Computed values

Q: What does SOGGA give for La$_2$LuScO$_6$ (space group P-6m2, no. 187)?
A: The calculated largest gap near E$_F$ is 3.176 eV and the calculated occupied-unoccupied gap is 3.176 eV.

Q: What does vdW-DF-cx give for AuIn (space group P6$_3$/mmc, no. 194)?
A: The D(E) averaged from about 0.4 eV below to about 0.4 eV above E$_F$ is 0.407 states/eV per atom.

Task: estimate the HSE06 result for the (0 0 1) WInO$_4$ surface (space group P2$_1$/c, no. 14) (10.6 Å thin film).
Answer: calculated lowest direct band-gap energy E$_{dir}$ 2.404 eV

Q: What does HSE06 give for iron incorporated on the iridium sublattice in Zr$_3$IrRhAuZn$_3$ (space group P3, no. 143) (1 out of 6) (remark: doubtful: it includes the strain energy of another functional's geometry)?
A: The substitution energy E$_{sub}$ is 3.1 eV.

Q: What does r2SCAN give for Sr$_2$PtIn$_6$ (space group P-3m1, no. 164)?
A: The D(E) averaged from about 0.2 eV below to about 0.2 eV above E$_F$ is 0.507 states/eV per atom.

Q: What does SCAN0 give for a neutral vacancy on the antimony sublattice in In$_3$As$_2$Sb (space group P6$_3$mc, no. 186) (supercell of 36 atoms) (remark: doubtful)?
A: The calculated occupied-unoccupied gap is 0.000 eV, the net μ$_{spin}$ per cell is 0.500 μB and the maximum atom-resolved spin moment is 0.031 μB.

Task: estimate the HSE06 result for the (1 0 0) TiAl$_6$ surface (space group C2/m, no. 12) (9.5 Å thin film) (remark: doubtful: it includes the strain energy of another functional's geometry).
Answer: surface energy 1.0 J/m2

Task: estimate the r2SCAN+rVV10 result for NaCoF3 (space group Pnma) (remark: not the ground state).
Answer: net magnetization 0.6 μB/atom

Q: What does LDA give for a neutral vacancy on the indium sublattice (site 3 of 5) in a sheet of In$_5$GaTeSe$_5$ (supercell of 36 atoms) (remark: doubtful)?
A: The WF is 5.7 eV.

Q: What does HISS give for the (11-20) PbSnO$_3$ surface (space group R-3c, no. 167) (5.8 Å thin film)?
A: The electron affinity is 1.3 eV.

Task: estimate the r2SCAN+SOC result for La substituting for Ba (next to 12 Ba) in Ba3Sr (space group P-6m2) (1 in 27) (remark: doubtful: it includes the strain energy of another functional's geometry).
Answer: substitution energy E$_{sub}$ 0.7 eV

Q: What does HSE06 give for tungsten incorporated on the arsenic sublattice in enargite Cu$_3$AsS$_4$ (1 out of 4) (remark: doubtful: a missing or small moment may come from starting with too little spin, or none)?
A: The calculated occupied-unoccupied gap is 0.000 eV.

Task: estimate the DSH result for Al substituting for Sc in Y3ScO6 (space group Cmc21) (1 in 4).
Answer: calculated largest gap near E$_F$ 7.062 eV and calculated occupied-unoccupied gap 7.062 eV

Q: What does HSE06 give for Ta substituting for Mo in W3MoSe4Te4 (space group P-6m2) (1 in 4) (remark: doubtful: it includes the strain energy of another functional's geometry)?
A: The substitution energy E$_{sub}$ is -0.7 eV.

Task: estimate the r2SCAN+D3(BJ) result for a 2D sheet of MgCdI$_4$ (space group P2/m, no. 10) (2-layer-thick film).
Answer: ionisation energy 6.6 eV

Q: What does r2SCAN give for CsKPdH$_4$ (space group I-4m2, no. 119)?
A: The ΔE$_f$ is -0.3 eV atom⁻¹.

Q: What does HSE06 give for FeAsTe (space group P21/c)?
A: The ΔE$_f$ is 0.0 eV atom⁻¹.

Task: estimate the r2SCAN+D3(BJ) result for a 2D sheet of TaPtSe$_2$Te$_2$ (space group Pm, no. 6) (2-layer-thick film).
Answer: cleavage energy E$_{cl}$ 0.4 J/m2

Q: What does MACE-MPA-0 (machine-learned potential) give for LaLuO$_3$ (space group R-3, no. 148)?
A: The ΔE$_f$ is -3.7 eV atom⁻¹.

Q: What does PBEsol give for germanium incorporated on the carbon sublattice in Nb$_2$C (space group P-3m1, no. 164) (1 out of 9)?
A: The substitution energy E$_{sub}$ is 3.8 eV.

Task: estimate the PET-OMAD-S (machine-learned potential) result for Ir$_4$PtAl$_5$ (space group P4/mmm, no. 123) (remark: doubtful: it relaxed to a cell whose proportions differ from the given one's by over 8%).
Answer: second-order elastic constant C$_{44}$ 121.4 GPa, Poisson's ratio (Hill) 0.326, polycrystalline longitudinal sound velocity 4.983 km s⁻¹, polycrystalline transverse sound velocity 2.531 km s⁻¹ and Debye temperature from elastic wave velocities 354.4 K

Task: estimate the r2SCAN result for Zr$_5$TaRu$_8$AlGa (space group P2/m, no. 10).
Answer: ρ 9.910 g/cm³, avg. NN distance r$_{NN}$ 2.705 Å, lattice parameter a 7.802 Å, unit-cell parameter b 4.501 Å, unit-cell parameter c 7.805 Å and conventional unit cell angle β 109.5 °

Q: What does optB88-vdW give for a neutral Se vacancy (site 4 of 4) in Hf3TaS4Se4 (space group Cm) (24-atom cell, from the pure elements) (remark: doubtful: it includes the strain energy of another functional's geometry)?
A: The defect formation enthalpy ΔH$_f$ is 3.7 eV.

Q: What does r2SCAN give for a neutral vacancy on the silicon sublattice (site 2 of 5) in GeSi$_5$ (space group P-6m2, no. 187) (supercell of 48 atoms)?
A: The average displacement of first-nearest-neighbor atoms away from the defect site is 0.011 Å and the maximum host-atom displacement is 0.260 Å.

Q: What does OFR2 give for neutral indium on the rhodium site in Y$_3$Rh$_3$In$_2$ (space group P6$_3$/mcm, no. 193) (32-atom cell, chemical potentials of the pure elements) (remark: doubtful: it includes the strain energy of another functional's geometry)?
A: The defect formation enthalpy ΔH$_f$ is 1.1 eV.

Task: estimate the vdW-DF-C09 result for CaYAu$_2$Ga$_4$ (space group Amm2, no. 38).
Answer: D(E) averaged from about 0.4 eV below to about 0.4 eV above E$_F$ 0.290 states/eV per atom

Task: estimate the r2SCAN+D3(BJ) result for neutral titanium on the zinc site in Ti$_4$Zn (space group I4/mmm, no. 139) (Ti-rich case, periodic cell with 25 atoms).
Answer: defect formation enthalpy ΔH$_f$ 0.8 eV

Task: estimate the HSE06 result for Mg$_2$CeSi$_2$ (space group P4/mmm, no. 123).
Answer: calculated energy gap 0.0 eV

Q: What does PBEsol give for As substituting for N (site 2 of 5) in Hf3ZrTiN5 (space group R3m) (1 in 20)?
A: The substitution energy E$_{sub}$ is 5.4 eV.

Q: What does PBEsol give for the (1 0 0) BaSnNb$_2$O$_8$ surface (space group C2/m, no. 12) (13.5 Å thin film)?
A: The surface energy is 1.6 J/m2.

Q: What does r2SCAN give for RuPb$_2$ (space group P4$_2$/mnm, no. 136)?
A: The D(E) averaged from about 0.4 eV below to about 0.4 eV above E$_F$ is 0.494 states/eV per atom, the polycrystalline shear modulus in the Voigt-Reuss-Hill approximation is 37.47 GPa, the Young's modulus (Voigt–Reuss–Hill average) is 98.34 GPa and the Poisson's ratio (Hill) is 0.312.

Task: estimate the PBEsol result for Cu substituting for Rh in Rh2Pd13 (space group P-1) (1 in 4).
Answer: D(E) averaged from about 0.4 eV below to about 0.4 eV above E$_F$ 1.645 states/eV per atom